DFT results

scandium aluminum nitride (ScAl₅N₆) (#12) was studied in DFT-PBEsol, where its shortest Sc nearest-neighbour distance equals 2.140 Å and its first-shell Sc bond distance (max.) equals 2.149 Å.
GeSn₅N₈ (#216) (+1.5% uniaxial deformation along [001]) was studied in SCAN, where its average volume per atom equals 12.7 A^3/atom.
Ga₃Al₃As₅Sb (#8) ((001) in-plane biaxial strain of +2%) was studied in DFT-PBE, where its energy relative to the unstrained structure equals 8.171 meV/atom and its average in-plane stress (tensile positive) equals 2.579 GPa.
tungsten molybdenum nitride (WMoN₂) (#164) (+1.5% uniaxial deformation along [0001]) was studied in PET-OMat-S (machine-learned potential), where its energy relative to the unstrained structure equals 4.764 meV/atom and its tension-positive uniaxial stress equals 9.514 GPa.
Within PBE+D3(BJ), indium aluminum phosphide (InAl₂P₃) (#156) (remark: doubtful: it includes the strain energy of another functional's geometry) is found to have an E_f of -0.43 eV per atom.
Within MACE-MPA-0 (machine-learned potential), Ti₃Nb₂C₂N₃ (#160) ((0001) in-plane biaxial strain of +2.25%) is found to have an energy relative to the unstrained structure of 14.87 meV/atom and an average in-plane stress (tensile positive) of 9.927 GPa.
Within SevenNet-l3i5+D3(BJ) (machine-learned potential), wurtzite InN (P63mc) (-1% biaxial strain in the (11-20) plane) is found to have an energy relative to the unstrained structure of 1.999 meV/atom and an average in-plane stress (tensile positive) of -2.014 GPa.
Within rev-vdW-DF2, W₃MoSe₆Te₂ (#156) ((0001) in-plane biaxial strain of -1.5%) is found to have a CBM effective mass of 0.48 m₀.